Simulation summary

At the dielectric-dependent PBE0 level, the 4H-SiC–a-In₂O₃ interface (remark: a learned potential made the glass) shows a computed dielectric film band gap (Eg) of 2.353 eV.